First-principles data

compound; symmetry; system; method; complex binding energy (energy released on pairing) for Fermi energy at mid-gap [eV]; complex binding energy (energy released on pairing) for neutral pair from neutral constituents [eV]
hafnium oxide HfO2; #29; oxygen–silicon defect pair (O_i–Si_Hf); HSE06; 1.03; 0.97